half-Heusler HfRhBi by LDA -> average electron effective mass 0.17 m_e
CaAlBiO [P6₃mc] by PBEsol -> average electron effective mass 0.15 m_e
BeHg2S3 [Imm2] by r2SCAN -> average electron effective mass 0.13 m_e
Ca₄PbTe₅ [I4/mmm] by WC -> average electron effective mass 0.15 m_e